Ir [Fm3̄m], single B-step kink (close-packed step, triangular microfacet) on (111), calculated on vicinal (13 15 7) with 7.8 Å wide terraces and a kink–kink distance of 9.5 Å, no reconstruction
functional: r2SCAN+rVV10 on rescaled PBEsol geometries
remark: this method missed its lab check; not converged with the slab's thickness or the k-mesh
kink creation energy: 352 meV
average thermal kink spacing estimated at 25 °C for non-interacting kinks: 120000 nm
average thermal kink spacing estimated at 200 °C for non-interacting kinks: 760 nm
average thermal kink spacing estimated at 400 °C for non-interacting kinks: 59 nm